Computed values

Formula & System & Theory & Shortest interfacial N-Cu bond, adsorbate N to substrate Cu [Å] \\
\hline
1,3-diisopropyltriazene adsorbed on bare Cu(111) & coverage 0.67 × 10¹⁴ cm⁻², molecular state & rev-vdW-DF2 & 2.04 \\